We ran HSE06-D3(BJ)//r²SCAN+rVV10 with a ωB97M-V cluster correction on the etch step (*O)3SiCl + HF(g) + H2O(g) → (*O)2SiClF + *OH + H2O(g) (HF breaking the Si-O back bond, with H2O as the proton's relay) on Cl-terminated α-cristobalite SiO2(101) (4.9 Cl nm⁻²) (1.63 nm² surface cell) (remark: not checked against measurements; the product is barely a minimum) and found that its relative energy of the adsorbed product state (separated reactants = 0) is 0.27 eV. When the reaction SiI2OC(CH3)(CHC(CH3)(O))* → acac* + SiI2* on Ni/Si-terminated NiSi(010) (axes b < a < c) (acac: acetylacetonate) is calculated with optB88-vdW//rev-vdW-DF2 (remark: not checked against measurements), the energy change of the surface reaction, each species adsorbed on its own is -0.73 eV. We ran rev-vdW-DF2 on the splitting of surface-bound MoNBr2 into surface-bound MoBr2 and one nitrogen adatom on the (001) face of beta-Mo2N terminated by molybdenum and nitrogen (remark: this method puts whole depositions too far uphill) and found that its energy change of the surface reaction, each species adsorbed on its own is -0.10 eV. We ran r²SCAN+rVV10 on the etch step *TaOF + *F → TaOF2(g) (the Ta is an adatom, and takes F from the terrace) on F-covered Ta(110) (0.8 F atoms per nm² on the terrace) (1.23 nm² surface cell) (remark: not checked against measurements; the open-shell product is less sure) and found that its ΔE to the separated products is 5.18 eV and its desorption energy of the gaseous product from its lowest adsorbed form found is 4.86 eV. When the reaction ZrCl4 → ZrCl3* + Cl* (dissociative adsorption) on bare β-Si3N4(0001) (1.50 nm² supercell) is calculated with HSE06-D3(BJ)//r²SCAN+rVV10 (remark: not checked against measurements; other bonds change too), the ΔE_rxn (separated reactants → product) is -6.39 eV. When the reaction Si-O + H2 → Si-H + H-O of one molecule with one Si-O bond in a-Hf2Si2O5N2 (mean of representative bonds, n = 3) is calculated with PBE0-D3(BJ) on r²SCAN+rVV10 geometries (remark: the same calculation in r2SCAN+rVV10 missed its lab check on reaction energies; a learned potential made the glass; the search is unsure in glasses with a metal; at some sites the attacked bond doesn't fully break), the net reaction energy E_rxn (reference: molecule in vacuum and empty glass matrix, negative values favorable) is 1.54 eV. When the reaction Ru(cyclo[CH2CHCHCHCHCH])* → Ru* + cyclo[CH2CHCHCHCHCH]* on Ru(0001) precovered with 3.9 CO per nm² (surface cell area 1.02 nm²) is calculated with rev-vdW-DF2 (remark: this method puts whole depositions too far uphill), the energy change of the surface reaction, each species adsorbed on its own is -0.46 eV. We ran r²SCAN+rVV10//rev-vdW-DF2 on CH3C(O)2CHCO(ads) → CH3C(CH)(O)O(ads) + CO(ads) on Ir(100) (remark: not checked against measurements) and found that its energy change of the surface reaction, each species adsorbed on its own is -0.50 eV. We ran RPBE//r²SCAN+rVV10 on the etch step (*Si)2GeCl2 → the surface without it + GeCl2(g) (GeCl2 leaving; once the site has reacted with 1 HCl) on (100)-oriented Si0.5Ge0.5 with a 2×1 surface whose dimer atoms each carry one Cl (at the Ge that starts bonded to Cl at 2.17, Cl at 2.19, Si at 2.41 and Si at 2.43 Å, whose 2.43 Å bond breaks, whose 2.41 Å bond breaks, 1.22 nm² cell) (remark: not checked against measurements; includes the strain of a crowded layer; one random arrangement of the alloy) and found that its energy of reaction to the adsorbed products, before desorption is 0.78 eV. When the reaction Zn-O + H2O → Zn-OH + H-O of one molecule with one Zn-O bond in a-ZnSnO3 (single representative site, bond length 2.06 Å, nearest neighbors 4 O for the attacked Zn and 3 Zn and 1 Sn for the leaving O, whose other bonds lie at 86°, 109° and 118° to the breaking bond) is calculated with PBE0-D3(BJ) on r²SCAN+rVV10 geometries (remark: the same calculation in r2SCAN+rVV10 missed its lab check on reaction energies; a learned potential made the glass; other bonds change too; the search is unsure in glasses with a metal), the net reaction energy E_rxn (reference: molecule in vacuum and empty glass matrix, negative values favorable) is 0.75 eV. When the bond-breaking step HCHO* → CH2* + O* on chlorine-precovered molybdenum (110), 8.9 Cl nm⁻² (surface cell area 1.12 nm²) is calculated with r²SCAN+rVV10//rev-vdW-DF2 (remark: not checked against measurements; the layer rearranges into a higher form than its reference, and a lower one may exist), the energy change of the surface reaction, each species adsorbed on its own is -1.63 eV. We ran optB88-vdW//rev-vdW-DF2 on the reaction AlF2* → AlF* + F* on Al-terminated D023-ZrAl3(110) (remark: this method puts whole depositions too far uphill) and found that its energy change of the surface reaction, each species adsorbed on its own is 0.37 eV.